Simulation summary

With r2SCAN-D4/SMD//B3LYP-D4, we obtain for the reaction of Si(NHSiH3)(NH2)2-NH2 (SiN cluster model) with liquid water to break the Si-N bond (associative mechanism, in pure water, 3 extra water molecules treated explicitly) (remark: this method missed its lab check) a Gibbs energy of the fourth transition state relative to the separated reactants (Si-N breaks, 25 °C) of -14.9 kJ/mol and a Gibbs energy of the product complex relative to the separated reactants (25 °C) of -64.5 kJ/mol.

With PBE0-D3(BJ)/SMD//B3LYP-D4, we obtain for H2PO4⁻-assisted hydrolysis of the Si–N bond in SiF3-NHSiH3 (a silicon nitride cluster model) in aqueous solution (with 3 extra explicit water molecules and 1 M etchant, via an associative route) (remark: this method missed its lab check; in ωB97M-V/SMD it lies below a neighboring minimum, so is no barrier from that side) a Gibbs energy of the fourth transition state relative to the separated reactants (H transfer, 25 °C) of -33.7 kJ/mol and a Gibbs energy of the seventh transition state relative to the separated reactants (H transfer, 25 °C) of -29.6 kJ/mol.

With r2SCAN-D4/SMD//B3LYP-D4, we obtain for Si–N bond scission by H3PO4 in water for the SiH(NH2)2–NHSiH3 cluster model of H-rich SiN_x or polysilazane (with 3 extra explicit water molecules and 1 M etchant, via an associative route) (remark: this method missed its lab check; in ωB97M-V/SMD it lies below a neighboring minimum, so is no barrier from that side) a Gibbs energy of the fourth transition state relative to the separated reactants (H transfer, 25 °C) of -61.9 kJ/mol.

With PBE0-D3(BJ)/SMD//B3LYP-D4, we obtain for Si–O bond cleavage in Si(OH)F2-OSiH3 (a cluster model of SiO2) by F⁻ in aqueous solution (with 3 extra explicit water molecules and 1 M etchant, via an associative route) (remark: this method missed its lab check) a Gibbs energy of the fourth transition state relative to the separated reactants (Si-O breaks, 25 °C) of 44.2 kJ/mol and a Gibbs energy of the product complex relative to the separated reactants (25 °C) of -3.7 kJ/mol.

Calculations on aqueous Si–N bond cleavage in Si(NH2)F2-NHSiH3 (Si3N4 cluster model) by H2O with the assistance of H3PO4 (with 3 extra explicit water molecules and 1 M etchant, via an associative route) with ωB97M-V/SMD//B3LYP-D4 (remark: this method missed its lab check; in ωB97M-V/SMD it lies below a neighboring minimum, so is no barrier from that side) yield a Gibbs energy of the fourth transition state relative to the separated reactants (H transfer, 25 °C) of -57.3 kJ/mol and a Gibbs energy of the seventh transition state relative to the separated reactants (H transfer, 25 °C) of -54.3 kJ/mol.

Calculations on Si-N bond breaking by HF(aq) in SiCN modeled as a Si(NH2)3-N(CH3)SiH3 cluster (with 3 extra explicit water molecules and 1 M etchant, via an associative route) with PBE0-D3(BJ)/SMD//B3LYP-D4 (remark: this method missed its lab check) yield a Gibbs energy of the fourth transition state relative to the separated reactants (Si-N breaks, 25 °C) of -6.4 kJ/mol and a Gibbs energy of the product complex relative to the separated reactants (25 °C) of -83.4 kJ/mol.

Calculations on the aqueous-phase hydrolysis of the Ge-O linkage by H3O⁺ in the Ge(OH)2F-OGe(OH)3 cluster representing GeO2 (with 3 extra explicit water molecules and 1 M etchant, via an associative route) with PBE0-D3(BJ)/SMD//B3LYP-D4 (remark: this method missed its lab check; probably too high, as the hydronium must stay beside the bond) yield a Gibbs energy of the fourth transition state relative to the separated reactants (Ge-O breaks, 25 °C) of 45.9 kJ/mol and a Gibbs energy of the product complex relative to the separated reactants (25 °C) of 27.6 kJ/mol.

With LC-ωPBE-D3(BJ)/SMD//B3LYP-D4, we obtain for the Si-N bond-breaking reaction in wet etching of silicon nitride by aqueous HF plus H3O⁺ (cluster model Si(NHSiH3)(NH2)2-NH2) (3 additional explicit water molecules, 1 M preassociated etchant, associative pathway) (remark: this method missed its lab check) a Gibbs energy of the fourth transition state relative to the separated reactants (Si-F forms, 25 °C) of -77.6 kJ/mol, a Gibbs energy of the fourth intermediate relative to the separated reactants (adduct, 25 °C) of -162.9 kJ/mol, a Gibbs energy of the fifth transition state relative to the separated reactants (Si-N breaks, 25 °C) of -125.0 kJ/mol and a Gibbs energy of the product complex relative to the separated reactants (25 °C) of -158.4 kJ/mol.

Calculations on H3PO4-assisted hydrolysis of the Si–N bond in the silicon oxynitride cluster model Si(OSiH3)(NH2)2-NHSiH3 in aqueous solution (with 3 extra explicit water molecules and 1 M etchant, via an associative route) with LC-ωPBE-D3(BJ)/SMD//B3LYP-D4 (remark: this method missed its lab check; in ωB97M-V/SMD it lies below a neighboring minimum, so is no barrier from that side) yield a Gibbs energy of the fourth transition state relative to the separated reactants (H transfer, 25 °C) of -54.5 kJ/mol.

With LC-ωPBE-D3(BJ)/SMD//B3LYP-D4, we obtain for the wet-etch step in which aqueous F⁻ together with NH4⁺ breaks the Si-O bond of SiF3-OSiH3 (cluster model for SiO2) (3 additional explicit water molecules, 1 M preassociated etchant, associative pathway) (remark: this method missed its lab check) a Gibbs energy of the fourth transition state relative to the separated reactants (Si-O breaks, 25 °C) of 4.2 kJ/mol and a Gibbs energy of the product complex relative to the separated reactants (25 °C) of -16.0 kJ/mol.

With ωB97M-V/SMD//B3LYP-D4, we obtain for the aqueous cleavage of the Si-N bond of Si(OH)2F-NHSiH3 (a cluster model of silicon nitride) by water (helped by H3PO4) (3 further explicit waters, etchant at 1 mol/L, associative path) (remark: this method missed its lab check) a Gibbs energy of the fourth transition state relative to the separated reactants (Si-N breaks, 25 °C) of 16.9 kJ/mol and a Gibbs energy of the product complex relative to the separated reactants (25 °C) of -22.0 kJ/mol.

Calculations on the nucleophilic cleavage by F⁻ of the Si–N bond in the Si(OH)3-NH2 cluster model of Si3N4 in aqueous media (with 2 extra explicit water molecules and 1 M etchant, via an associative route) with ωB97M-V/C-PCM//B3LYP-D4 (remark: this method missed its lab check) yield a Gibbs energy of the fourth transition state relative to the separated reactants (Si-N breaks, 25 °C) of 15.1 kJ/mol and a Gibbs energy of the product complex relative to the separated reactants (25 °C) of -14.6 kJ/mol.

With DLPNO-CCSD(T)/CBS//B3LYP-D4 plus ωB97M-V/SMD solvation, we obtain for Si–Si bond breaking by F⁻ attack on SiH2(SiH3)-SiH3 in water (cluster model for Si) (1 further explicit water, etchant at 1 mol/L, associative path) (remark: this method missed its lab check; with so few waters the separated reactants lie too high, so the etchant seems too reactive) a Gibbs energy of the fourth transition state relative to the separated reactants (H transfer, 25 °C) of 63.8 kJ/mol and a Gibbs energy of the product complex relative to the separated reactants (25 °C) of -51.8 kJ/mol.

With ωB97M-V/C-PCM//B3LYP-D4, we obtain for aqueous Si-N scission of Si(NH2)3-NHSiH3 (SiN cluster model) by 2 HF (3 additional explicit water molecules, 1 M preassociated etchant, associative pathway) (remark: this method missed its lab check; in ωB97M-V/SMD it lies below a neighboring minimum, so is no barrier from that side) a Gibbs energy of the fourth transition state relative to the separated reactants (H transfer, 25 °C) of -50.8 kJ/mol.

Calculations on the aqueous cleavage of the Si-N bond of SiH2(NH2)-NHSiH3 (a cluster model of hydrogen-rich nitride or polysilazane) by HF with H3O⁺ (3 further explicit waters, etchant at 1 mol/L, its parts already together, associative path) with ωB97M-V/SMD//B3LYP-D4 (remark: this method missed its lab check; in ωB97M-V/SMD it lies below a neighboring minimum, so is no barrier from that side) yield a Gibbs energy of the fourth transition state relative to the separated reactants (H transfer, 25 °C) of -73.4 kJ/mol.

With PBE0-D3(BJ)/SMD//B3LYP-D4, we obtain for Si-O bond breaking by H3PO4(aq) in SiO2 modeled as a SiF3-OSi(OH)3 cluster (with 3 extra explicit water molecules and 1 M etchant, via an associative route) (remark: this method missed its lab check) a Gibbs energy of the fourth transition state relative to the separated reactants (H transfer, 25 °C) of 43.1 kJ/mol, a Gibbs energy of the fourth intermediate relative to the separated reactants (adduct, 25 °C) of 40.8 kJ/mol, a Gibbs energy of the fifth transition state relative to the separated reactants (Si-O breaks, 25 °C) of 44.6 kJ/mol and a Gibbs energy of the product complex relative to the separated reactants (25 °C) of 12.6 kJ/mol.

Calculations on the aqueous cleavage of the Si-O bond of SiF3-OSi(OH)2F (a cluster model of SiO2) by OH⁻ (3 further explicit waters, etchant at 1 mol/L, associative path) with LC-ωPBE-D3(BJ)/SMD//B3LYP-D4 (remark: this method missed its lab check) yield a Gibbs energy of the fourth transition state relative to the separated reactants (Si-O breaks and 3 H transfers, 25 °C) of -28.2 kJ/mol and a Gibbs energy of the product complex relative to the separated reactants (25 °C) of -85.8 kJ/mol.

With ωB97M-V/SMD//B3LYP-D4, we obtain for aqueous Si–N bond cleavage in SiF3-N(SiH3)2 (Si3N4 cluster model) by H2O with the assistance of HF (with 3 extra explicit water molecules and 1 M etchant, via an associative route) (remark: this method missed its lab check; in ωB97M-V/SMD it lies below a neighboring minimum, so is no barrier from that side) a Gibbs energy of the fourth transition state relative to the separated reactants (H transfer, 25 °C) of -24.7 kJ/mol.

With LC-ωPBE-D3(BJ)/SMD//B3LYP-D4, we obtain for Zr–O bond cleavage in Zr(OH)3-OZr(OH)3 (ZrO2 cluster model) by HO2⁻ in aqueous solution with the anion's O–O bond left intact (3 additional explicit waters, etchant concentration 1 mol/L, via initial coordination of the entering group to the metal) (remark: this method missed its lab check; includes the metal's uptake of water; the metal may hold too few waters; forms with a further bridge, which can be much lower, were left out) a Gibbs energy of the fourth transition state relative to the separated reactants (2 H transfers, 25 °C) of -87.2 kJ/mol, a Gibbs energy of the fourth intermediate relative to the separated reactants (with the bond whole and a new group other than water on the metal, 25 °C) of -127.8 kJ/mol, a Gibbs energy of the fifth transition state relative to the separated reactants (Zr-O breaks, 25 °C) of -75.5 kJ/mol and a Gibbs energy of the product complex relative to the separated reactants (25 °C) of -79.5 kJ/mol.

Calculations on the attack of HF2⁻(aq) that breaks the Al–O bond of Al(OH)2(H2O)-OSi(OH)3 (a cluster representing aluminum silicate) (3 additional explicit waters, etchant concentration 1 mol/L, via initial coordination of the entering group to the metal) with ωB97M-V/C-PCM//B3LYP-D4 (remark: this method missed its lab check; in ωB97M-V/SMD it lies below a neighboring minimum, so is no barrier from that side; includes the metal's uptake of water; the metal may hold too few waters; forms with a further bridge, which can be much lower, were left out) yield a Gibbs energy of the fourth transition state relative to the separated reactants (Al-O breaks, 25 °C) of -61.0 kJ/mol.

With ωB97M-V/C-PCM//B3LYP-D4, we obtain for the aqueous NbO(OH)2-ONbO(OH)2 + H2O2 reaction (Nb–O cleaved, etchant O–O bond preserved, Nb2O5 cluster model) (3 additional explicit waters, etchant concentration 1 mol/L, via initial coordination of the entering group to the metal) (remark: this method missed its lab check; no saddle was found, so a constrained structure stands in for it; includes the metal's uptake of water; the metal may hold too few waters; forms with a further bridge, which can be much lower, were left out) a Gibbs energy of the fourth transition state relative to the separated reactants (Nb-O breaks, 25 °C) of -31.3 kJ/mol.

With r2SCAN-D4/SMD//B3LYP-D4, we obtain for the Si-N bond-breaking reaction in wet etching of silicon nitride by aqueous H3PO4 plus H3O⁺ (cluster model Si(NH2)2F-NHSiH3) (3 additional explicit water molecules, 1 M preassociated etchant, associative pathway) (remark: this method missed its lab check) a Gibbs energy of the fourth transition state relative to the separated reactants (H transfer, 25 °C) of -92.4 kJ/mol, a Gibbs energy of the fourth intermediate relative to the separated reactants (adduct, 25 °C) of -122.0 kJ/mol, a Gibbs energy of the fifth intermediate relative to the separated reactants (adduct, 25 °C) of -135.3 kJ/mol, a Gibbs energy of the sixth transition state relative to the separated reactants (Si-N breaks, 25 °C) of -93.6 kJ/mol and a Gibbs energy of the product complex relative to the separated reactants (25 °C) of -134.7 kJ/mol.

With PBE0-D3(BJ)/SMD//B3LYP-D4, we obtain for the bond-cleaving attack of HF, accompanied by HCl, on the Si–N bond of the Si3N4 cluster model Si(NH2)3-N(SiH3)2 in water (3 additional explicit water molecules, 1 M preassociated etchant, associative pathway) (remark: this method missed its lab check) a Gibbs energy of the fourth transition state relative to the separated reactants (Si-F forms, 25 °C) of -54.9 kJ/mol, a Gibbs energy of the fourth intermediate relative to the separated reactants (adduct, 25 °C) of -149.0 kJ/mol, a Gibbs energy of the fifth transition state relative to the separated reactants (2 H transfers, 25 °C) of -75.2 kJ/mol, a Gibbs energy of the fifth intermediate relative to the separated reactants (adduct, 25 °C) of -84.9 kJ/mol, a Gibbs energy of the sixth transition state relative to the separated reactants (Si-N breaks, 25 °C) of -73.4 kJ/mol and a Gibbs energy of the product complex relative to the separated reactants (25 °C) of -176.6 kJ/mol.

With ωB97M-V/SMD//B3LYP-D4, we obtain for the aqueous reaction Si(NH2)2(OH)-OSiH3 + H3O⁺ (acid hydrolysis of the Si-O bond, silicon oxynitride cluster model) (with 3 extra explicit water molecules and 1 M etchant, via an associative route) (remark: this method missed its lab check) a Gibbs energy of the fourth transition state relative to the separated reactants (Si-O forms, 25 °C) of -30.5 kJ/mol, a Gibbs energy of the fourth intermediate relative to the separated reactants (adduct, 25 °C) of -42.4 kJ/mol, a Gibbs energy of the fifth transition state relative to the separated reactants (3 H transfers, 25 °C) of -12.8 kJ/mol, a Gibbs energy of the fifth intermediate relative to the separated reactants (adduct, 25 °C) of -20.3 kJ/mol, a Gibbs energy of the sixth transition state relative to the separated reactants (Si-O breaks, 25 °C) of -14.2 kJ/mol and a Gibbs energy of the product complex relative to the separated reactants (25 °C) of -56.7 kJ/mol.

With ωB97M-V/SMD//B3LYP-D4, we obtain for aqueous Si–N bond cleavage in Si(NH2)2F-N(SiH3)2 (Si3N4 cluster model) by H2O with the assistance of H3PO4 (with 3 extra explicit water molecules and 1 M etchant, via an associative route) (remark: this method missed its lab check) a Gibbs energy of the fourth transition state relative to the separated reactants (Si-O forms, 25 °C) of -28.8 kJ/mol, a Gibbs energy of the fourth intermediate relative to the separated reactants (adduct, 25 °C) of -46.4 kJ/mol, a Gibbs energy of the fifth intermediate relative to the separated reactants (adduct, 25 °C) of -51.0 kJ/mol, a Gibbs energy of the sixth transition state relative to the separated reactants (H transfer, 25 °C) of -25.9 kJ/mol, a Gibbs energy of the sixth intermediate relative to the separated reactants (adduct, 25 °C) of -48.4 kJ/mol and a Gibbs energy of the seventh transition state relative to the separated reactants (Si-N breaks, 25 °C) of -31.2 kJ/mol.

Calculations on the aqueous cleavage of the Si-O bond of Si(OH)3-OSiH3 (a cluster model of SiO2) by H2F3⁻ (3 further explicit waters, etchant at 1 mol/L, associative path) with r2SCAN-D4/SMD//B3LYP-D4 (remark: this method missed its lab check; in ωB97M-V/SMD it lies below a neighboring minimum, so is no barrier from that side) yield a Gibbs energy of the fourth transition state relative to the separated reactants (Si-O breaks, 25 °C) of 28.4 kJ/mol.

With ωB97M-V/SMD//B3LYP-D4, we obtain for the aqueous cleavage of the Si-N bond of Si(NH2)2(OH)-NHSiH3 (a cluster model of silicon nitride) by H2O2 (keeping its O-O bond) (with 3 extra explicit water molecules and 1 M etchant, via an associative route) (remark: this method missed its lab check) a Gibbs energy of the fourth transition state relative to the separated reactants (Si-N breaks, 25 °C) of 38.1 kJ/mol and a Gibbs energy of the product complex relative to the separated reactants (25 °C) of -34.2 kJ/mol.

Calculations on the aqueous cleavage of the Si-Si bond of SiH(OSiH3)2-SiH3 (a cluster model of silicon's native oxide) by F⁻ (3 further explicit waters, etchant at 1 mol/L, associative path) with ωB97M-V/SMD//B3LYP-D4 (remark: this method missed its lab check) yield a Gibbs energy of the fourth transition state relative to the separated reactants (H transfer, 25 °C) of 47.2 kJ/mol and a Gibbs energy of the product complex relative to the separated reactants (25 °C) of -93.6 kJ/mol.

With ωB97M-V/SMD//B3LYP-D4, we obtain for the cleavage of the Si–O bond in the borosilicate glass model cluster SiF3–OB(OH)2 by aqueous F⁻ (with 3 extra explicit water molecules and 1 M etchant, via an associative route) (remark: this method missed its lab check) a Gibbs energy of the fourth transition state relative to the separated reactants (Si-O breaks, 25 °C) of -21.1 kJ/mol and a Gibbs energy of the product complex relative to the separated reactants (25 °C) of -41.5 kJ/mol.